Simulation summary

Q: What does GGA-PBEsol give for Zr at the Σ5 (310)[001] symmetric tilt grain boundary in fcc Cu (one solute atom per 0.81 nm²) (remark: the same calculation in r2SCAN missed its lab check)?
A: The minimum segregation energy over all sites, relative to a substitutional site in bulk Cu (negative if bound) is -1.69 eV.